According to optB88-vdW, Sr₂NiTaO₆ (Fm-3m, #225) (FM spin arrangement) has a formation energy of -2.9 eV atom⁻¹.
At the SevenNet-l3i5+D3(BJ) (machine-learned potential) level, KBe₂BO₃F₂ (R-3c, #167) shows a formation energy of -2.9 eV atom⁻¹.
According to MS1, TiNiCu₂ (F-43m, #216) has a formation energy of -0.2 eV atom⁻¹.
According to BEEF-vdW, Co5Cu2Ti7 (P4/mmm) (remark: doubtful: it includes the strain energy of another functional's geometry) has a formation energy of -0.3 eV atom⁻¹.